DFT results

[BEEF-vdW] orthorhombic YWN2 (yttrium tungsten nitride) (Pnma, no. 62), C-for-N substitution (next to 3 W and 3 Y), 1 out of 16: substitution energy = 1.57 eV
[HSE06] orthorhombic Rb2SnAs2 (rubidium tin arsenide) (Ibam, no. 72), Ge-for-As substitution, 1 out of 12: substitution energy = 1.41 eV
[r2SCAN] hexagonal CaZnSi (calcium zinc silicide) (P6_3/mmc, no. 194), Li-for-Zn substitution, 1 out of 8: substitution energy = 0.53 eV
[AM05] rhombohedral intermetallic Ni2AuSn4 (R-3m, no. 166), Ag-for-Ni substitution, 1 out of 8 (remark: doubtful: it includes the strain energy of another functional's geometry): substitution energy = 1.07 eV
[r2SCAN] rhombohedral RhPd3As8 (rhodium palladium arsenide) (R-3, no. 148), Pt-for-Pd substitution, 1 out of 6: substitution energy = -0.67 eV
[r2SCAN+D3(BJ)] cubic MgRhSb (magnesium rhodium antimonide) (F-43m, no. 216), Sn-for-Mg substitution, 1 out of 8: substitution energy = 0.32 eV
[SevenNet-l3i5+D3(BJ) (machine-learned potential)] monoclinic ordered Sc0.25In0.5Ga0.25N (Cm, no. 8), Zr-for-Sc substitution, 1 out of 4: substitution energy = 0.79 eV
[BEEF-vdW] stannite Cu2HgSnSe4 (I-42m), Be substituting for Sn, 1 in 4: substitution energy = 0.18 eV
[PET-OMAD-S (machine-learned potential)] hexagonal niobium(IV) selenide (P6_3/mmc, no. 194), Pd-for-Nb substitution (site 2 of 2), 1 out of 16 (remark: doubtful: it includes the strain energy of another functional's geometry): substitution energy = 2.43 eV
[PET-OMat-S (machine-learned potential)] cubic intermetallic TaNbMoRh (F-43m, no. 216), Au-for-Rh substitution, 1 out of 8: substitution energy = 1.23 eV
[r2SCAN] monoclinic In2Ga5Sb7 (indium gallium antimonide) (Cm, no. 8), As-for-Sb substitution (site 3 of 7), 1 out of 21: substitution energy = -0.43 eV
[r2SCAN] Au2Ag7Sn3 (Amm2), Li substituting for Au, 1 in 6 (remark: doubtful: it includes the strain energy of another functional's geometry): substitution energy = -0.68 eV
[MACE-MPA-0 (machine-learned potential)] hexagonal intermetallic TiRh3 (P6_3/mmc, no. 194), Ru-for-Rh substitution, 1 out of 18: substitution energy = 0.44 eV
[r2SCAN] Pt6AgIn (P4/mmm), Li substituting for Ag, 1 in 4: substitution energy = -1.59 eV
[r2SCAN] monoclinic tungstic oxide (P2_1/c, no. 14), Y-for-W substitution (site 2 of 2), 1 out of 8 (remark: doubtful): substitution energy = 3.76 eV
[HSE06] orthorhombic intermetallic Ca2AgGa6Sn (C222, no. 21), Ba-for-Ca substitution, 1 out of 6 (remark: doubtful: it includes the strain energy of another functional's geometry): substitution energy = -0.39 eV
[r2SCAN] rhombohedral Ba3La4O9 (barium lanthanum oxide) (R3, no. 146), Y-for-La substitution (site 4 of 4), 1 out of 8: substitution energy = -0.92 eV
[r2SCAN+rVV10] tetragonal intermetallic TiAu2 (I4/mmm, no. 139), Sc-for-Au substitution, 1 out of 18 (remark: doubtful: it includes the strain energy of another functional's geometry): substitution energy = 0.59 eV
[SCAN+rVV10] monoclinic RbInAs (rubidium indium arsenide) (C2/m, no. 12), Ge-for-In substitution, 1 out of 12 (remark: doubtful: it includes the strain energy of another functional's geometry): substitution energy = 1.14 eV
[PET-OMat-S (machine-learned potential)] Y4OsBr4 (C2/c), Co substituting for Os, 1 in 4: substitution energy = 1.05 eV
[r2SCAN-L] ZrTiGe (I4/mmm), W substituting for Ti, 1 in 10 (remark: doubtful: it includes the strain energy of another functional's geometry): substitution energy = 0.32 eV
[HSE06] CaF2-type uranium dinitride, As-for-N substitution, 1 out of 32: substitution energy = 4.83 eV
[HSE06] hexagonal Mo3VS6Se2 (P-6m2, no. 187), Cl-for-S substitution (site 2 of 3), 1 out of 18 (remark: doubtful: it includes the strain energy of another functional's geometry): substitution energy = 1.42 eV
[HSE06] Ca2Nb2O7 (Fd-3m), Cu substituting for Ca, 1 in 8 (remark: doubtful: it includes the strain energy of another functional's geometry): substitution energy = 5.69 eV